formula & system & method & remark & binding energy (positive if bound) relative to interstitial H 4.8 Å into the Al0.25Ga0.75N (Fermi level at the VBM of Al0.25Ga0.75N) [eV] & binding energy (positive if bound) relative to interstitial H 4.8 Å into the Al0.25Ga0.75N (Fermi level at mid-gap of Al0.25Ga0.75N) [eV] & binding energy (positive if bound) relative to interstitial H 4.8 Å into the Al0.25Ga0.75N (Fermi level at the CBM of Al0.25Ga0.75N) [eV] \\
\hline
an N dangling bond (backed by three Ga) with added H near the interface of SiO2 on the polar faces of Al0.25Ga0.75N & 1.1 Å into the Al0.25Ga0.75N from interface 2, the N face, (000-1), of Al0.25Ga0.75N against SiO2 & DFT-HSE06 & one site in one model; a lower structure may be missing; not checked against measurements & 1.62 & 3.47 & 2.01 \\